| formula | space group | theory | result |
|---|---|---|---|
| CaMgCu10 | No. 47 | r²SCAN | real dielectric function ε1(633 nm) -13; imaginary part of the relative permittivity at 633 nm 10 |
| YPd6O8 | No. 225 | r²SCAN | Y 4d PDOS per atom integrated over occupied states 1.1; centre of gravity of the occupied Y 4d states with respect to the Fermi energy -4.50 eV; Pd 4d PDOS per atom integrated over occupied states 8.5; centre of gravity of the occupied Pd 4d states with respect to the Fermi energy -2.16 eV; O 2p PDOS per atom integrated over occupied states 4.9; centre of gravity of the occupied O 2p states with respect to the Fermi energy -4.26 eV |
| BaRhGa | P213 | r²SCAN | Ga 4p PDOS per atom integrated over occupied states 2.3; centre of gravity of the occupied Ga 4p states with respect to the Fermi energy -2.22 eV |
| C12H8N6O2S | No. 15 | r2SCAN+rVV10 shifted to the HSE06 gap | n (λ = 589 nm, E nearly ⊥ bc) 1.79; refractive index at 589 nm for light polarized along b 1.87; n (λ = 589 nm, E at 5° to c) 2.12 |
| FeNi3 | No. 47 | r²SCAN | computed band-gap energy 0.00 eV |
| Ti2TaC3 | No. 62 | r²SCAN | EFG Vzz (Ta) 1.58 ×10²¹ V/m²; EFG asymmetry (Ta) 0.61; Ta NQCC (absolute value) 121 MHz; highest ν_NQR(Ta) 24.9 MHz |
| BaSb2O6 | Fddd | r²SCAN | EFG Vzz (Ba) -7.78 ×10²¹ V/m²; EFG asymmetry (Ba) 0.56; Ba NQCC (absolute value) 44.4 MHz; highest ν_NQR(Ba) 23.3 MHz; EFG Vzz (Sb) 6.37 ×10²¹ V/m²; EFG asymmetry (Sb) 0.76 |
| LaZn3P3 | No. 176 | r²SCAN | K0 62 GPa |